DFT results

TASK on r2SCAN geometries run on SnO₂ (P42/mnm) doped on the Sn site at an atomic ratio Mo/(Mo+Sn) of 6.25% (1.7×10²¹ cm⁻³), periodically repeated neutral dopants, lattice constants fixed at the undoped r2SCAN values, no SOC (remark: not checked against measurements) finished: calculated mean energy of the lowest majority-spin Mo d level in the gap (above the valence band edge) = 1.57 eV, calculated bottom of the lowest majority-spin Mo d level in the gap (above the valence band edge) = 1.50 eV, calculated top of the lowest majority-spin Mo d level in the gap (above the valence band edge) = 1.63 eV, filling of the lowest majority-spin Mo d level in the gap = 100 %, share on Mo of the lowest majority-spin Mo d level in the gap = 77 %